{"formula": "Hf₄GaGeC₂", "sg": "P-6m2", "xc": "r²SCAN+SOC", "density of states within about 0.4 eV of the Fermi level [states/eV per atom]": 0.304}